crystal & symmetry & system & functional & average lateral strain [%] \\
\hline
SnS$_2$ & I4/m, no. 87 & uniaxially strained by -0.75% along [001] & GGA-PBEsol & 0.330 \\